First-principles data

Task: estimate the HSE06 hybrid DFT result for LuTiTaO6 (P21/c).
Answer: computed E_g^dir 5.27 eV, mass density 8.01 g/cm³ and E_compound − E_competing phases 3 meV/atom

Task: estimate the r2SCAN meta-GGA result for CoGeSi (#216).
Answer: magnetic moment per atom 0.00 Bohr magnetons per atom

Q: What does HSE06 hybrid DFT give for zinc-blende GeSi (F-43m)?
A: The computed band gap is 1.10 eV.
As measured, Si0.5Ge0.5 (alloy, amorphous) has an optical gap of 1.45 eV (film, hydrogenated a-Si,Ge:H, about 50 at.% Ge, glow discharge, Tauc plot).

Q: What does r2SCAN meta-GGA give for LaAgF4 (P-6)?
A: The formation energy from the elements is -3.38 eV/atom.

Q: What does r2SCAN meta-GGA give for lead diselenide (#227)?
A: The magnetic moment per atom is 0.00 Bohr magnetons per atom.

Task: estimate the r²SCAN+rVV10 result for brizziite (sodium antimonate).
Answer: lattice contribution to the thermal conductivity at 300 K, maximized over direction (Boltzmann equation, r2SCAN functional) 12.76 W/m·K

Q: What does DD-RSH-CAM give for spinel beryllium phosphorus nitride?
A: The computed DD-RSH-CAM direct–fundamental gap difference E_g,dir − E_g is 0.17 eV.

Task: estimate the Boltzmann equation in the hybrid HSE06 result for NaScSnO4 (Pmc21).
Answer: off-diagonal share of the lattice thermal conductivity at 300 K in an HSE06 BTE calculation 7.92 %, lattice thermal conductivity anisotropy κ_max/κ_min at 300 K (HSE06) 3.33, lowest principal lattice thermal conductivity κ_lat at T = 300 K with the HSE06 hybrid functional 3.59 W/m·K, average frequency-normalised phonon broadening at 300 K at the HSE06 level 1.8 % and HSE06-BTE ⟨κ_l⟩ at 300 K 6.51 W/m·K

Q: What does r2SCAN meta-GGA give for a (010) slab of Pr2GeAs (#63)?
A: The surface energy γ is 0.78 J/m².

Q: What does AMSET without the carriers' screening of phonons (r²SCAN's bands fitted to HSE06's, with spin-orbit coupling) give for chalcopyrite lithium aluminum telluride?
A: The fraction of electron scattering due to polar phonons in the pure crystal at 600 K is 95 %, the AMSET peak σS² along the most favourable axis divided by σS² along the least favourable axis at equal n-type doping and 600 K is 1.2, the maximum n-type power factor along the best axis at 600 K (AMSET) is 16.8 μW/(cm K²), the AMSET n-type conductivity at 600 K for n = 10¹⁹ cm⁻³ is 37 S/cm and the AMSET-calculated mobility at 600 K for an electron concentration of 10¹⁹ cm⁻³ is 23 cm2/V·s.

Task: estimate the r²SCAN+rVV10 result for the (201) surface of Ga5As3Te3 (Pc).
Answer: surface energy γ 0.68 J/m²

Task: estimate the the Boltzmann equation for a metal (r²SCAN, scaled by Ziman's formula, with PBEsol's spin-orbit correction) result for LaPt3Si (P4mm).
Answer: Ziman resistivity ρ_e-ph at T = 77 K (r²SCAN plus SOC correction, if any) 7.05 uOhm cm

Task: estimate the Meep, on r²SCAN result for La4As3S (#65) (gap: HSE06).
Answer: best focus (BF) difference between two pitches on the photomask 5.8 nm and contrast for dense lines and spaces on the mask 96.2 %

Q: What does r2SCAN meta-GGA give for Zr3Sn4Sb2 (zirconium tin antimonide) (#21)?
A: The mass density is 8.04 g/cm³, the E_compound − E_competing phases is 20 meV/atom, the atomisation energy per atom is 4.40 eV/atom and the density of states at the Fermi level is 0.30 per eV per atom.

Task: estimate the r2SCAN meta-GGA result for gamma-lithium beryllium silicate.
Answer: G 70 GPa and E 174 GPa

Q: What does r2SCAN meta-GGA give for Mg2Rh4GaGe (magnesium rhodium gallium germanide) (#123)?
A: The magnetic moment per atom is 0.00 Bohr magnetons per atom.